Calculations on orthorhombic Tl2MnBr3Cl (Immm, #71) with r2SCAN+U+rVV10 yield a net spin moment of 0.00 μB per atom.
With r2SCAN meta-GGA, we obtain for Cr2MnSi (Immm) a net spin moment of 0.00 μB per atom.
With r2SCAN meta-GGA, we obtain for HfMn2Ni9 (P4/mmm) a net spin moment of 0.94 μB per atom.
Calculations on tetragonal Y5Co2Te (I4/mcm, #140) with r2SCAN meta-GGA yield a net spin moment of 0.00 μB per atom.
Calculations on Tl3MgPu2S6 (C2/m) with r2SCAN+rVV10 yield a net spin moment of 0.75 μB per atom.
Calculations on rhombohedral HfW2Mn9 (R-3m, #166) with r2SCAN meta-GGA yield a net spin moment of 0.00 μB per atom.
With r2SCAN meta-GGA, we obtain for monoclinic BaAuF6 (C2/m, #12) a net spin moment of 0.00 μB per atom.
Calculations on CrAgAl2 (P4/mmm) with r2SCAN meta-GGA yield a net spin moment of 0.00 μB per atom.